{"formula": "lanthanum iron cobalt phosphide LaFeCoP₂", "sg": "No. 119", "case": "(001) facet", "xc": "learned potential, on a structure that it relaxed and DFT didn't", "E_ads(N) from an ML potential on its own relaxed geometry without DFT relaxation [eV]": -0.59}
{"formula": "Ba₂Rh₃In intermetallic", "sg": "No. 166", "case": "(101̄1) facet", "xc": "learned potential, on a structure that it relaxed and DFT didn't", "E_ads(N) from an ML potential on its own relaxed geometry without DFT relaxation [eV]": 0.12}
{"formula": "Rh₄Pt₂AuBe₃ intermetallic", "sg": "No. 99", "case": "(001) facet", "xc": "learned potential, on a structure that it relaxed and DFT didn't", "E_ads(N) from an ML potential on its own relaxed geometry without DFT relaxation [eV]": 0.78, "E_ads(O) from an ML potential on its own relaxed geometry without DFT relaxation [eV]": 1.65, "MLIP-predicted adsorption energy difference (N minus O) at the MLIP-optimized geometry without DFT reoptimization [eV]": -0.87}
{"formula": "Zr₂Rh₂Pb intermetallic", "sg": "No. 127", "case": "(110) facet", "xc": "learned potential, on a structure that it relaxed and DFT didn't", "E_ads(N) from an ML potential on its own relaxed geometry without DFT relaxation [eV]": -1.41}
{"formula": "yttrium tin carbide Y₇Sn₃C₂", "sg": "No. 139", "case": "(001) facet", "xc": "learned potential, on a structure that it relaxed and DFT didn't", "E_ads(N) from an ML potential on its own relaxed geometry without DFT relaxation [eV]": -0.79}
{"formula": "erbium iron silicide ErFe₂Si₂", "sg": "No. 139", "case": "(103) facet", "xc": "learned potential, on a structure that it relaxed and DFT didn't", "E_ads(N) from an ML potential on its own relaxed geometry without DFT relaxation [eV]": -0.99}
{"formula": "ordered W₀.₅Mo₀.₅C(101̄0) surface", "sg": "No. 187", "xc": "learned potential, on a structure that it relaxed and DFT didn't", "E_ads(N) from an ML potential on its own relaxed geometry without DFT relaxation [eV]": -1.28}
{"formula": "CeIr2Zn2", "sg": "I4/mmm", "case": "(001) surface", "xc": "learned potential, on a structure that it relaxed and DFT didn't", "E_ads(N) from an ML potential on its own relaxed geometry without DFT relaxation [eV]": 0.10, "E_ads(O) from an ML potential on its own relaxed geometry without DFT relaxation [eV]": -0.75, "MLIP-predicted adsorption energy difference (N minus O) at the MLIP-optimized geometry without DFT reoptimization [eV]": 0.86}
{"formula": "W3MoC4", "sg": "P-6m2", "case": "(10-10) surface", "xc": "learned potential, on a structure that it relaxed and DFT didn't", "E_ads(N) from an ML potential on its own relaxed geometry without DFT relaxation [eV]": -1.30}
{"formula": "lanthanum osmium iridium phosphide LaOsIrP₂", "sg": "No. 129", "case": "(001) facet", "xc": "learned potential, on a structure that it relaxed and DFT didn't", "E_ads(N) from an ML potential on its own relaxed geometry without DFT relaxation [eV]": -0.37, "E_ads(O) from an ML potential on its own relaxed geometry without DFT relaxation [eV]": -1.40, "MLIP-predicted adsorption energy difference (N minus O) at the MLIP-optimized geometry without DFT reoptimization [eV]": 1.02}
{"formula": "Sc₂Co₃Cu intermetallic", "sg": "No. 166", "case": "(112̄3) facet", "xc": "learned potential, on a structure that it relaxed and DFT didn't", "E_ads(N) from an ML potential on its own relaxed geometry without DFT relaxation [eV]": -1.93}